DFT results

[DFT-HSE06] triclinic Lu2B4O9 in P-1: calculated least direct gap = 7.80 eV